crystal; symmetry; case; theory; WF [eV]
Ti6VRh5(010) surface; Cmmm, No. 65; film 19.3 angstroms in thickness; PBEsol; 4.5